DFT results

Calculations on NbOI3 (space group C2) with r²SCAN+rVV10 shifted to the HSE06 gap yield a computed onset above band gap of 0.35 eV, an onset of direct absorption at 10 per μm of 2.14 eV, a direct absorption at 589 nm of 7.1 per μm and an efficiency of an ideal solar cell 0.5 μm thick by direct absorption of 22.5 %.
With DFT (r2SCAN), we obtain for monoclinic O3 Pb1 Si1 (space group P2/c) a formation energy of -2.37 eV per atom. In experiments on it, the formation enthalpy is -273.83 kcal/mol (alamosite).
With r²SCAN+rVV10, we obtain for monoclinic Ga2 I4 In1 K1 (space group P2/m) a volume of 38.2 Å³ per atom.
Calculations on cubic Ba2 Pd1 Pt1 Sr6 (space group Fm-3m) with DFT (r2SCAN) yield a bulk modulus of 20 GPa.
Calculations on monoclinic Cr2 Ir1 Te6 (space group C2/m) with r²SCAN+rVV10 yield a field gradient Vzz (Cr) of 0.69 ×10²¹ V/m², a field gradient's asymmetry (Cr) of 0.38, a quadrupole coupling size (Cr) of 2.49 MHz and a highest NQR line (Cr) of 1.27 MHz.
Calculations on tetragonal Cr2 Na1 O8 Pa1 (space group I-4m2) with DFT (r2SCAN) yield an electrons per atom (filled shells, Cr 3d) of 3.9, a band centre from the valence band top (filled shells, Cr 3d) of -4.90 eV, an electrons per atom (filled shells, Pa 6d) of 1.6, a band centre from the valence band top (filled shells, Pa 6d) of -4.90 eV, an electrons per atom (filled shells, Pa 5f) of 1.5 and a band centre from the valence band top (filled shells, Pa 5f) of -3.46 eV.
Calculations on cubic Al2 N1 Y6 (space group Fm-3m) with DFT (r2SCAN) yield a reflectance (450 nm) of 54 %, a reflectance (550 nm) of 50 %, a reflectance (633 nm) of 59 % and a reflectance (650 nm) of 58 %.
Calculations on LiLa2Pt4Si3 (space group P-4m2) with DFT (r2SCAN) yield a states at the Fermi level per eV per atom of its element (La 5d) of 0.61, a states at the Fermi level per eV per atom of its element (La 4f) of 0.072, a states at the Fermi level per eV per atom of its element (Pt 5d) of 0.30 and a states at the Fermi level per eV per atom of its element (Si 3p) of 0.37.